Relaxed structures from a DFT study of Si on C's site near the interface of SiO2 on 4H-SiC(1-100)

They can include metastable forms and reference structures, such as a clean host or a free molecule. Learned potentials proposed many of the starting structures, and made any amorphous part.

A periodic cell (C79H4O69Si113), relaxed in HSE06:
265
Lattice="12.3112 0 0 0 10.0772 0 -0.1149 0.7693 25.09" pbc="T T T"
Si 7.63 5.17 0.192
Si 4.536 5.285 0.181
C 7.77 7.075 0.197
C 1.499 7.19 0.246
C 4.615 7.199 0.158
H 3.045 10.036 0.178
Si 1.488 5.3 0.323
Si 10.756 5.15 0.361
C 10.748 7.042 0.369
Si 6.105 2.697 1.144
Si 3.036 2.792 1.13
C 9.158 4.546 1.134
C 6.082 4.582 1.057
Si 3.066 7.769 1.132
Si 6.175 7.776 1.053
Si 9.192 2.702 1.233
Si 12.303 2.655 1.165
C -0.003 4.541 1.181
C 3.043 4.684 1.19
Si 9.219 7.762 1.198
Si 12.287 7.766 1.184
C 3.052 9.637 1.201
C 12.242 9.645 1.202
C 6.177 9.66 1.166
C 9.199 9.658 1.187
Si 1.507 0.201 2.044
Si 4.602 0.21 2.023
C 1.537 2.094 2.033
C 4.56 2.108 2.006
Si 7.672 0.196 2.095
Si 10.729 0.193 2.099
C 7.64 2.092 2.073
C 10.75 2.087 2.075
C 6.16 7.123 2.847
Si 6.118 5.224 2.874
Si 9.185 5.218 2.916
Si 12.289 5.207 2.949
C 3.062 7.146 2.917
C 9.211 7.114 2.943
C 12.291 7.108 2.94
Si 3.053 5.259 2.95
Si 1.52 2.714 3.814
Si 4.579 2.717 3.795
Si 7.658 2.713 3.831
Si 10.747 2.711 3.833
C 1.518 4.604 3.84
C 4.593 4.607 3.803
C 7.65 4.601 3.802
C 10.732 4.597 3.814
Si 7.67 7.742 3.808
Si 10.749 7.739 3.824
Si 1.519 7.755 3.816
Si 4.617 7.76 3.77
C 1.506 9.643 3.82
C 4.604 9.648 3.801
C 7.675 9.63 3.849
C 10.74 9.628 3.852
Si 3.056 0.193 4.691
Si 6.13 0.195 4.706
Si 9.21 0.19 4.733
Si 12.284 0.193 4.715
C 3.052 2.088 4.692
C 6.118 2.088 4.69
C 9.206 2.087 4.716
C 12.286 2.09 4.704
C 4.615 7.131 5.547
Si 1.51 5.234 5.611
Si 4.595 5.236 5.575
Si 7.663 5.234 5.583
Si 10.739 5.233 5.589
C 1.516 7.129 5.595
C 7.672 7.126 5.583
C 10.739 7.122 5.587
Si 3.079 7.748 6.444
Si 3.048 2.717 6.46
Si 6.127 2.713 6.457
Si 9.213 2.714 6.489
Si 12.278 2.719 6.473
C 3.058 4.605 6.485
C 6.123 4.6 6.46
C 9.208 4.603 6.478
C 12.27 4.606 6.49
Si 12.268 7.748 6.468
Si 6.139 7.754 6.463
Si 9.211 7.752 6.481
C -0.03 9.637 6.488
C 3.054 9.638 6.467
C 6.135 9.641 6.478
C 9.218 9.641 6.502
C 1.501 2.087 7.327
C 4.589 2.087 7.324
C 7.666 2.089 7.35
Si 1.511 10.292 7.345
Si 4.591 10.268 7.35
C 10.755 2.097 7.394
Si 7.675 10.274 7.367
Si 10.756 10.274 7.394
Si 6.123 5.236 8.226
C 3.089 7.124 8.214
C 6.147 7.126 8.231
C 12.253 7.125 8.238
Si 3.051 5.224 8.274
Si 9.212 5.239 8.256
Si 12.27 5.227 8.276
C 9.214 7.13 8.256
Si 1.519 7.831 8.966
Si 1.489 2.66 9.106
Si 4.592 2.715 9.078
Si 7.664 2.719 9.116
C 1.492 4.529 9.116
C 7.657 4.606 9.088
Si 4.627 7.74 9.136
Si 7.678 7.759 9.134
C 4.602 9.621 9.118
C 7.684 9.645 9.139
C 1.504 9.695 9.126
Si 10.755 2.722 9.184
C 4.608 4.608 9.162
C 10.731 4.619 9.209
Si 10.73 7.755 9.181
C 10.756 9.642 9.177
C 3.061 2.044 9.918
C 6.109 2.083 9.956
C 9.196 2.093 10.015
Si 3.077 10.227 10.017
Si 6.133 10.277 9.988
Si 9.217 10.287 10.046
C -0.021 2.092 10.112
Si -0.035 10.27 10.098
Si 7.647 5.247 10.832
Si 1.472 4.993 10.931
C 4.745 7.121 10.919
C 7.685 7.144 10.911
Si 4.657 5.224 10.978
Si 10.708 5.259 11.021
Si 1.517 7.156 11.04
C 10.632 7.159 10.989
Si 3.061 2.669 11.628
Si 6.071 2.694 11.71
Si 9.194 2.704 11.784
C 3.078 4.536 11.771
C 6.213 4.561 11.845
C 9.109 4.577 11.774
Si 6.223 7.821 11.81
C 3.131 9.626 11.837
C 6.152 9.696 11.753
C 9.213 9.715 11.84
Si -0.046 2.717 11.943
Si 9.13 7.835 11.86
C 12.234 9.693 11.944
C 12.222 4.586 11.952
Si 3.378 7.768 11.96
Si 12.014 7.847 12
C 4.54 2.113 12.621
C 7.599 2.137 12.63
C 1.608 2.047 12.658
C 10.689 2.116 12.743
Si 1.573 10.217 12.712
Si 4.638 10.329 12.677
Si 7.649 10.352 12.667
Si 10.716 10.351 12.838
O 8.692 4.966 13.127
O 3.611 6.892 13.347
O 11.894 7.067 13.442
O 6.404 7.524 13.439
Si 7.154 4.463 13.506
Si 3.041 5.366 13.452
O 8.96 7.59 13.494
Si 0.03 5.501 13.614
H 10.623 2.561 13.744
O 2.099 2.551 13.935
O 7.325 2.854 13.866
Si 3.74 2.786 14.141
O 1.568 5.455 14.088
H 4.685 9.839 14.07
O 1.742 9.684 14.231
O 7.607 9.75 14.184
Si 7.655 8.123 14.329
O 3.954 4.396 14.386
O 10.803 9.866 14.405
O 11.445 4.929 14.824
O 6.611 5.128 14.836
O 4.159 2.062 15.497
Si 1.763 8.987 15.687
O 2.784 7.724 15.771
O 7.644 7.833 15.919
Si 11.18 9.405 15.918
O 0.234 8.524 15.964
Si 11.348 4.618 16.4
Si 6.107 5.144 16.368
O 11.004 3.044 16.522
O 5.08 6.392 16.485
O 9.953 8.648 16.609
Si 3.988 7.506 16.848
O 2.292 10.086 16.763
O 11.51 0.574 16.872
Si 4.203 2.816 16.928
O 5.491 3.763 16.94
O 2.964 3.827 17.148
O 10.141 5.424 17.089
O 4.628 9.003 17.101
O 0.456 4.88 17.168
O 7.443 5.231 17.221
Si 8.501 8.336 17.238
Si 11.703 1.995 17.528
O 0.944 2.383 17.747
Si 3.603 10.131 17.727
O 4.208 1.544 17.936
Si 1.537 3.885 17.876
Si 8.802 5.505 17.996
O 7.785 9.622 17.972
O 3.258 7.091 18.237
O 8.662 7.112 18.322
O 11.052 2.132 18.987
O 8.878 4.35 19.148
O 3.197 9.586 19.198
O 1.794 4.3 19.41
Si 8.019 10.197 19.505
Si 3.338 8.01 19.569
O 9.591 9.791 19.638
O 7.887 1.78 19.786
O 4.816 7.768 20.16
Si 8.549 3.244 20.321
O 11.7 8.17 20.366
O 2.085 7.614 20.48
O 7.01 9.313 20.472
Si 11.272 2.164 20.586
Si 10.67 9.377 20.763
Si 1.197 4.337 20.907
O 9.886 2.796 21.121
O 0.18 3.093 21.079
O 0.397 5.745 21.075
Si 0.616 7.352 21.084
Si 6.108 8.07 21.075
O 11.52 10.722 21.093
O 6.93 6.681 21.255
O 7.768 4.184 21.43
O 2.437 4.147 21.963
O 9.668 8.963 21.951
Si 7.793 5.644 22.168
O 9.234 6.417 22.36
O 5.488 8.358 22.532
O 0.631 7.907 22.587
Si 9.37 7.881 23.076
O 2.94 8.985 23.131
Si 2.749 4.515 23.506
Si 4.478 8.942 23.622
O 7.312 5.467 23.72
Si 1.413 8.803 23.657
O 0.77 10.311 23.7
O 4.975 10.503 23.75
O 4.098 5.425 23.764
O 7.653 0.905 23.873
O 10.498 0.875 23.908
O 1.465 5.428 23.918
O 7.999 8.234 23.913
H 10.694 5.503 24.041
O 10.643 8.113 24.054
Si 11.986 1.044 24.577
Si 6.18 1.125 24.565
Si 9.074 1.213 24.614
O 2.865 3.269 24.577
O -0.089 2.66 24.777
O 5.968 2.731 24.757
O 9.084 2.833 24.824

A periodic cell (C79H4O69Si113, charge +2), relaxed in HSE06:
265
Lattice="12.3112 0 0 0 10.0772 0 -0.1149 0.7693 25.09" pbc="T T T"
Si 7.629 5.168 0.183
Si 4.537 5.284 0.173
C 7.77 7.074 0.194
C 1.5 7.187 0.243
C 4.615 7.196 0.155
H 3.045 10.033 0.176
Si 1.49 5.298 0.314
Si 10.757 5.148 0.351
C 10.748 7.04 0.364
Si 6.175 7.775 1.043
Si 6.105 2.696 1.137
Si 3.037 2.791 1.122
C 9.159 4.545 1.132
C 6.082 4.581 1.057
Si 3.067 7.766 1.121
Si 9.192 2.701 1.226
Si 12.303 2.654 1.158
C -0.002 4.54 1.178
C 3.044 4.682 1.188
Si 9.219 7.761 1.19
Si 12.288 7.764 1.173
C 3.052 9.635 1.2
C 12.242 9.643 1.199
C 6.176 9.659 1.163
C 9.199 9.657 1.184
Si 1.507 0.2 2.033
Si 4.603 0.209 2.013
C 1.537 2.092 2.033
C 4.56 2.106 2.007
Si 7.673 0.195 2.084
Si 10.729 0.192 2.088
C 7.641 2.091 2.071
C 10.751 2.085 2.074
C 6.159 7.122 2.847
Si 6.119 5.223 2.863
Si 9.186 5.217 2.905
Si 12.289 5.206 2.938
Si 3.054 5.258 2.94
C 3.063 7.144 2.916
C 9.211 7.112 2.943
C 12.291 7.106 2.938
Si 1.52 2.713 3.804
Si 4.581 2.715 3.785
Si 7.658 2.713 3.82
Si 10.746 2.71 3.823
C 1.518 4.602 3.84
C 4.593 4.605 3.802
C 7.651 4.601 3.8
C 10.734 4.596 3.813
Si 7.67 7.742 3.797
Si 10.749 7.738 3.811
Si 1.519 7.753 3.801
Si 4.617 7.759 3.757
C 1.506 9.64 3.82
C 4.604 9.646 3.802
C 7.675 9.63 3.847
C 10.741 9.626 3.851
Si 3.056 0.192 4.677
Si 6.132 0.195 4.695
Si 9.209 0.19 4.722
Si 12.284 0.193 4.701
C 3.051 2.085 4.694
C 6.118 2.087 4.69
C 9.207 2.087 4.717
C 12.287 2.087 4.706
C 4.615 7.129 5.55
Si 1.511 5.231 5.598
Si 4.6 5.233 5.562
Si 7.664 5.235 5.569
Si 10.736 5.231 5.576
C 1.516 7.127 5.597
C 7.673 7.126 5.583
C 10.739 7.12 5.587
Si 3.057 2.711 6.448
Si 6.131 2.713 6.445
Si 3.082 7.747 6.424
Si 12.265 7.748 6.447
Si 9.209 2.715 6.478
Si 12.271 2.714 6.462
C 3.059 4.599 6.486
C 6.125 4.6 6.46
C 9.209 4.604 6.478
C 12.272 4.6 6.492
Si 6.141 7.755 6.453
Si 9.209 7.754 6.469
C 3.053 9.636 6.473
C 6.136 9.641 6.478
C 9.217 9.642 6.502
C 12.279 9.636 6.492
C 1.5 2.084 7.34
C 4.592 2.086 7.326
Si 1.508 10.272 7.334
Si 4.597 10.268 7.338
C 7.666 2.091 7.352
C 10.754 2.099 7.397
Si 7.676 10.276 7.359
Si 10.75 10.277 7.384
Si 6.133 5.237 8.214
Si 9.205 5.244 8.242
C 3.095 7.117 8.218
C 6.149 7.128 8.233
C 12.245 7.121 8.24
Si 3.082 5.222 8.25
Si 12.244 5.227 8.255
C 9.214 7.135 8.256
Si 1.516 7.776 8.923
Si 1.491 2.643 9.101
Si 4.606 2.712 9.067
Si 7.665 2.724 9.108
C 1.497 4.576 9.126
C 7.66 4.611 9.092
Si 4.639 7.746 9.128
Si 7.68 7.766 9.127
C 4.604 9.623 9.119
C 7.685 9.65 9.141
Si 10.742 2.727 9.172
C 4.615 4.607 9.166
C 10.728 4.625 9.211
Si 10.718 7.769 9.174
C 1.499 9.655 9.162
C 10.753 9.652 9.18
C 3.061 2.044 9.916
C 6.111 2.086 9.961
C 9.196 2.102 10.02
Si 3.083 10.213 10.006
Si 6.139 10.282 9.984
Si 9.211 10.297 10.047
C -0.015 2.103 10.112
Si 12.263 10.266 10.1
Si 7.652 5.253 10.831
Si 1.499 4.868 10.915
C 4.761 7.12 10.922
C 7.691 7.151 10.909
Si 4.696 5.226 10.966
Si 10.685 5.286 11.002
C 10.623 7.177 10.994
Si 1.527 7.293 11.113
Si 3.063 2.653 11.621
Si 6.083 2.697 11.709
Si 9.189 2.719 11.781
C 3.077 4.607 11.774
C 9.113 4.589 11.785
Si 6.248 7.828 11.819
C 3.091 9.588 11.822
C 6.148 9.702 11.755
C 9.214 9.737 11.849
Si -0.026 2.719 11.924
C 6.219 4.562 11.853
C -0.049 4.699 11.931
Si 9.116 7.855 11.873
C 12.236 9.699 11.948
Si 3.462 7.729 12.022
Si 11.95 7.854 12.052
C 4.526 2.116 12.618
C 7.604 2.146 12.642
C 1.613 2.065 12.66
C 10.708 2.166 12.736
Si 1.562 10.219 12.738
Si 4.638 10.313 12.677
Si 7.646 10.362 12.685
Si 10.709 10.376 12.854
O 8.697 4.976 13.131
O 3.669 6.88 13.398
O 6.409 7.53 13.439
Si 7.159 4.476 13.529
Si 3.055 5.371 13.506
O 11.867 7.085 13.485
O 8.957 7.605 13.499
H 10.646 2.591 13.746
Si 0.034 5.533 13.67
O 2.089 2.577 13.925
O 7.32 2.863 13.87
O 1.577 5.496 14.108
H 4.656 9.837 14.072
Si 3.737 2.765 14.168
O 1.76 9.698 14.242
O 7.597 9.754 14.193
O 3.966 4.374 14.383
Si 7.653 8.126 14.355
O 10.81 9.908 14.409
O 11.445 4.892 14.816
O 6.611 5.142 14.848
O 4.15 2.037 15.508
Si 1.762 8.995 15.714
O 2.778 7.73 15.77
O 7.628 7.827 15.931
O 0.226 8.532 15.936
Si 11.171 9.412 15.934
Si 11.333 4.59 16.414
Si 6.099 5.15 16.389
O 11 3.016 16.512
O 5.058 6.388 16.471
O 9.934 8.636 16.568
O 2.286 10.092 16.78
O 11.501 0.557 16.903
Si 4.198 2.808 16.948
O 5.484 3.754 16.917
Si 3.979 7.509 16.864
O 2.953 3.818 17.131
O 10.116 5.403 17.062
O 4.618 9.006 17.101
O 0.448 4.866 17.153
O 7.425 5.241 17.246
Si 8.498 8.334 17.253
Si 11.698 1.987 17.547
O 0.943 2.373 17.733
Si 3.599 10.127 17.755
Si 1.53 3.875 17.879
O 4.204 1.541 17.951
Si 8.799 5.497 18.009
O 7.786 9.621 17.97
O 3.244 7.092 18.241
O 8.682 7.107 18.323
O 11.052 2.15 18.998
O 8.886 4.341 19.15
O 3.192 9.576 19.215
O 1.785 4.291 19.406
Si 8.022 10.196 19.511
Si 3.335 7.998 19.588
O 9.595 9.783 19.628
O 7.891 1.776 19.785
O 4.821 7.757 20.154
Si 8.55 3.236 20.33
O 11.699 8.162 20.362
O 2.084 7.599 20.492
O 7.01 9.308 20.467
Si 11.272 2.161 20.602
Si 10.67 9.369 20.76
Si 1.194 4.33 20.911
O 9.884 2.788 21.135
O 0.183 3.084 21.092
O 0.391 5.735 21.075
Si 0.609 7.341 21.087
Si 6.111 8.064 21.072
O 11.52 10.714 21.09
O 6.936 6.678 21.251
O 7.767 4.18 21.429
O 9.664 8.961 21.947
O 2.443 4.144 21.957
Si 7.793 5.639 22.166
O 9.233 6.411 22.368
O 5.489 8.354 22.528
O 0.621 7.899 22.59
Si 9.367 7.88 23.071
O 2.939 8.977 23.126
Si 2.753 4.508 23.498
Si 1.411 8.799 23.647
Si 4.477 8.939 23.611
O 7.307 5.462 23.719
O 0.774 10.308 23.699
O 4.1 5.419 23.764
O 4.97 10.5 23.75
O 7.652 0.904 23.869
O 10.499 0.873 23.905
O 1.468 5.419 23.916
O 7.998 8.237 23.915
H 10.697 5.493 24.034
O 10.639 8.116 24.053
Si 11.988 1.043 24.567
Si 6.177 1.124 24.555
Si 9.074 1.212 24.603
O 2.868 3.265 24.576
O -0.087 2.658 24.777
O 5.965 2.73 24.756
O 9.086 2.831 24.822
